Within rev-vdW-DF2, chlorotrimethylsilane on the clean Ru(10-10) surface (coverage 1.09 per nm², intact) (remark: at best metastable, as a reacted form is lower in r2SCAN+rVV10) is found to have a shortest bond from adsorbate Cl to surface Ru of 2.52 Å.
ZrCl4/RuO2(110), clean surface (coverage 0.85 per nm², intact) was studied in r2SCAN+rVV10 (remark: partly dissociated, with a bond stretched by over 18%; the slab's magnetism is unchecked; the slab's magnetism is probably much exaggerated), where its shortest bond from adsorbate Cl to surface Ru equals 2.38 Å, its shortest bond from adsorbate Zr to surface O equals 2.09 Å and its largest change in Zr-Cl bond length on adsorption equals 0.439 Å.